Computed values

## ThPa2Fe (space group Cmcm)
DFT (r2SCAN) results
calculated band gap with spin-orbit coupling: 0.00 eV

## B2 Ir1 Rh1 Y1 (space group I-4m2)
DFT (r2SCAN) results
mean interband ε2 from 800 to 2500 nm: 15

## Cr1 In2 O8 W1 (space group Cmmm)
hybrid DFT (HSE06) results
calculated band gap: 2.4 eV

## Mn3 O8 Zn2 (space group C2/m)
r²SCAN+U results
elastic constant (C46): -18.1 GPa

## Au1 Br2 Ca6 N3 (space group P-3m1)
DFT (r2SCAN) results
mean Bader basin volume (Ca): 13.3 Å³
mean Bader basin volume (Au): 34.4 Å³
mean Bader basin volume (N): 21.4 Å³
mean Bader basin volume (Br): 32.7 Å³

## Al1 Ni15 Sn4 (space group P4/mmm)
DFT (r2SCAN) results
plasma frequency: 1.81 eV
rms Fermi velocity: 1.73 ×10⁵ m/s
resistivity times mean free path: 31.2 ×10⁻¹⁶ Ω m²
lowest plasma frequency: 1.41 eV
highest plasma frequency: 1.98 eV
resistivity times mean free path along best axis: 25.6 ×10⁻¹⁶ Ω m²

## Ce1 Np1 S6 Sr2 (space group P2<sub>1</sub>/c)
r²SCAN+rVV10 results
calculated least direct gap: 0.76 eV
calculated band gap with spin-orbit coupling: 0.61 eV

## Cd1 Mg1 Te2 (space group R3m)
r²SCAN+rVV10 results
gap slope with pressure: 85.4 meV/GPa
calculated gap slope with log volume: -3.46 eV
calculated least direct gap slope with log volume: -3.46 eV
hydrostatic bulk modulus: 40.5 GPa